DFT results

gas-phase electron–Nb(O)H collision process yielding the NbH⁺ fragment ion, a neutral O atom and 2 free electrons
functional: r2SCAN-D4//ωB97X-D3(BJ)
remark: not checked against measurements
thermochemical threshold E_th(0 K): 14.86 eV

polar orthorhombic (Pca21) HfO₂, +3% biaxial strain in the (101) plane of the film
functional: r2SCAN
remark: not checked against measurements
mean static relative permittivity at constant strain: 27.7
out-of-plane static dielectric constant at fixed strain: 24.2
tr(ε_∞)/3: 4.68
static dielectric constant for E ∥ a (long axis), clamped cell: 20.1
low-frequency dielectric constant along [010], clamped cell: 30.6
ε_cc(0) at fixed strain, c being the polar axis: 32.4

single Ru adatom on monolayer h-BN
functional: transition-state theory on r2SCAN+rVV10
remark: this method missed its lab check on barriers
Γ_hop per path in the easiest direction at 25 °C: 5.2e+06 s⁻¹
Γ_hop per path in the easiest direction at 100 °C: 7.6e+07 s⁻¹
Γ_hop per path in the easiest direction at 250 °C: 1.6e+09 s⁻¹
Γ_hop per path in the easiest direction at 400 °C: 8.7e+09 s⁻¹

amorphous InGaZnO4 (cooled at 3 K/ps), O atom (bonded to 2 In and 1 Zn; 3.77 Å from the defect) at interstitial H (charge -1; as H on metal; nearest metals In at 1.8 Å, Ga at 2.1 Å, Ga at 2.6 Å, Ga at 2.8 Å and Ga at 2.8 Å)
functional: r2SCAN
remark: not checked against measurements; a learned potential made the glass; usually not the lowest form at this charge; includes a lasting rearrangement of the glass; without the cell's charged background, about 0.2 eV higher per unit of positive charge; with the core hole its sign may differ
initial-state O 1s core-level shift (CLS) from the mean O binding energy in the defect-free film: -0.49 eV
initial-state ΔBE(O 1s) vs. the same atom without the defect: 0.07 eV

(2×2)-O/Ru(0001) (0.25 ML, hcp hollow), surface O atom (bonded to Ru, and to P of the adsorbate; 0.9 Å above the adsorbate-free surface's top heavy atom) beside reacted PCl3 (split into ClP (on O and Ru) and 2 × Cl (on Ru)), areal coverage of 0.99 per square nanometer
functional: r2SCAN+rVV10
remark: other products may be lower
oxygen–ruthenium bond length: 2.13 Å
surface–adsorbate O–P bond length: 1.56 Å

W(110) with a terrace I coverage of 3.5 nm⁻², etch step *WI + *I → WI2(g) (the W is an adatom, and takes I from the terrace), surface area of 1.13 nm² per cell
functional: RPBE//r2SCAN+rVV10
remark: not checked against measurements; another form of the site takes a further ligand with no barrier
E_a: 0.11 eV
reverse activation energy from the adsorbed products: 0.25 eV

GaSb [F4̄3m], 1/6[112̄](111) slip, glide-set slip
functional: PBEsol on r2SCAN geometries
remark: not checked against measurements
unstable stacking-fault energy, relaxed only along the normal: 1056 mJ/m²
generalised stacking fault energy at complete slip, with relaxation restricted to the normal direction: 48.8 mJ/m²

the gas-phase dissociative electron attachment e⁻ + tBuNHNH2 → NHtBu + NH2⁻, parent molecule: tert-butylhydrazine
functional: B2GP-PLYP-D3(BJ)//ωB97X-D3(BJ)
remark: not checked against measurements
thermochemical threshold E_th(0 K): 1.96 eV